First-principles data

Q: What does HSE06 hybrid DFT give for substitutional F on the S site in cubic N12 P6 S1 Zn4 (space group I-43m, #217) (remark: further charges may be stable)?
A: The (+/-) thermodynamic transition level above the valence band edge is 3.64 eV, the (+/-) thermodynamic transition level below the conduction band edge is 2.19 eV, the (-/3-) thermodynamic transition level above the valence band edge is 5.23 eV and the (-/3-) thermodynamic transition level below the conduction band edge is 0.60 eV.

Q: What does r2SCAN+rVV10 give for a random alloy of GeS0.5Se0.5 (space group Pnma)?
A: The volume per atom is 22 Å3/atom.

Task: estimate the r2SCAN+rVV10 result for rhombohedral Ca3 Ge1 I8 (space group R-3m, #166).
Answer: ΔE_hull 6 meV per atom, atomisation energy per atom 3.32 eV/atom, ρ_calc 4.25 g/cm3 and formation energy with SOC -1.440 eV/atom

Q: What does r2SCAN meta-GGA give for the (10-1) surface of monoclinic F2 Na1 Nb1 O2 (space group P21/c, #14) (outermost layer a half-occupied layer of F, subsurface a half-occupied layer of F and O, from the bulk band edges)?
A: The E_vac − E_VBM is 8.7 eV.